| Formula | Space group | System | Method | Result |
|---|---|---|---|---|
| TiIn | - | film, in (001) orientation,, t_film ≈ 10 Å, surface ∥ parent {10-10}_hex, Cd replacing the outermost In | SOGGA | density of states within about 0.2 eV of the Fermi level 1.052 states/eV per atom; spin polarisation near the Fermi level 9.42 %; largest spin moment on one atom 1.111 μB |
| rhombohedral KO3I | - | (11-20) face, thickness t = 12.3 Å | r²SCAN | ionization potential 6.22 eV |
| Nb5Ni | - | film, in (010) orientation,, thickness ≈ 13 Å, indexed as {110} in the underlying cubic cell, V substituted for the outermost Nb | PBEsol | mean distance to the nearest neighbour 2.612 Å; height between the outermost atoms 10.61 Å; distance from a replaced site to the nearest atom of the rest of the film 2.519 Å |
| Mg3ZrAu2 | Pmc2_1 | - | PBEsol | lattice constant a 4.600 Å; lattice constant b 8.450 Å; lattice constant c 5.824 Å |
| Mn6Cu5AuGa6 | C2/m | close pair | PBEsol | shortest distance between the two Au atoms 3.550 Å |
| NiS2 | - | 2D form | HSE06 | calculated widest gap near the Fermi level 2.497 eV; calculated gap between filled and empty levels 2.497 eV |
| TaPdCu4 | F-43m | neutral Cu vacancy, 24-atom cell | HSE06 | density of states within about 0.4 eV of the Fermi level 0.334 states/eV per atom |
| Ta2RuFe3 | P6_3/mmc | - | LDA | density of states within about 0.4 eV of the Fermi level 1.443 states/eV per atom; spin polarisation near the Fermi level -3.58 %; largest spin moment on one atom 0.481 μB |
| orthorhombic AgCNS | - | lead on the silver site, 1 of 8 replaced | PBEsol+D3(BJ) | net spin moment of the cell 1.001 μB; largest spin moment on one atom 0.254 μB |
| Al2B3P4As | R3m | (11-20) face, thickness t = 3.5 Å | HSE06 | electron affinity 4.26 eV |
| Mn2InTaO6 | R3 | neutral antisite tantalum on the indium sublattice, 40-atom supercell, referenced to the pure elements | r²SCAN+rVV10 | defect formation energy -0.47 eV |
| ZrNi2Si2 | P4/nmm | (100) face, thickness t = 7.6 Å | HSE06 | calculated band gap 0.00 eV |